Computed values

Within transition-state theory on RPBE with r2SCAN+rVV10's prefactor, one adsorbed F atom on an W(110) substrate (remark: the same calculation in r2SCAN+rVV10 missed its lab check on barriers) is found to have a rate per path of hopping in the second easiest direction (25 °C) of 8.2e+09 s⁻¹, a rate per path of hopping in the second easiest direction (100 °C) of 3e+10 s⁻¹ and a rate per path of hopping in the second easiest direction (250 °C) of 1.3e+11 s⁻¹.
Within transition-state theory on r2SCAN+rVV10, a single Ru adatom on Cu(110) (remark: this method missed its lab check on barriers; the adatom is metastable, as it's lower once it enters or rearranges the surface) is found to have a rate per path of hopping in the second easiest direction (25 °C) of 2.7e-20 s⁻¹, a rate per path of hopping in the second easiest direction (100 °C) of 7.9e-14 s⁻¹, a rate per path of hopping in the second easiest direction (250 °C) of 1.9e-06 s⁻¹ and a rate per path of hopping in the second easiest direction (400 °C) of 0.024 s⁻¹.
an Ir adatom on bare AlN(10-10) was studied in transition-state theory on PBEsol with r2SCAN+rVV10's prefactor (remark: the same calculation in r2SCAN+rVV10 missed its lab check on barriers; assumes that the spin changes freely along the path), where its rate per path of hopping in the second easiest direction (25 °C) equals 2.6e-19 s⁻¹, its rate per path of hopping in the second easiest direction (100 °C) equals 4.9e-13 s⁻¹, its rate per path of hopping in the second easiest direction (250 °C) equals 6.8e-06 s⁻¹ and its rate per path of hopping in the second easiest direction (400 °C) equals 0.062 s⁻¹.